Simulation summary

crystal  system  method  remark  electron Schottky barrier height with polarization pointing away from the interface [eV]  φ_Bn at the interface where P points from the film into the electrode [eV]  hole barrier Φ_h at the interface with negative bound polarization charge [eV]  p-type Schottky barrier with polarisation pointing towards the interface [eV]
a shorted capacitor of wurtzite Al0.67Sc0.33N (0001) between Pt(001) electrodes  8 cation planes thick, ordered alloy with zigzag chains of the rarer cation, fcc Pt strained to fit the film, abrupt single-domain model  HSE06 band edges on the r²SCAN+rVV10 line-up  this method missed its lab check; the electrode is strained by up to 5.8%  2.17  2.37  1.94  1.73